Task: estimate the WC result for FeTa [Pm-3m] (ferromagnetic alignment).
Answer: theoretical E_gap 0.0 eV